Simulation summary

[DD-PBE0 on HSE06 geometries] zinc-blende GaP (space group F-43m), N on P's site next to a vacancy of Ga, charge -1, spin 1, about C3v symmetry, nucleus: Ga with 4 P at 2.36 to 2.39 Å, 2.36 Å from the atom with the most spin, mean of 6 alike (remark: the isotropic part lacks core polarization): gallium-69 contact hyperfine constant = -5.32 MHz, axial hyperfine coupling constant b of ⁶⁹Ga (with A∥ = a + 2b) = 3.20 MHz
[DD-PBE0 on HSE06 geometries] monoclinic Ga2O3, Fe substituting for Ga (FeGa), charge -1, spin 2, on the Ga site with 6 O at a mean 2.00 Å, about Cs symmetry, nucleus: Ga with 6 O at 1.89 to 2.11 Å, 3.04 Å from the atom with the most spin, mean of 2 alike (remark: rough, as it's sensitive to the k-mesh; the isotropic part lacks core polarization): gallium-69 contact hyperfine constant = -7.53 MHz, axial hyperfine coupling constant b of ⁶⁹Ga (with A∥ = a + 2b) = 0.58 MHz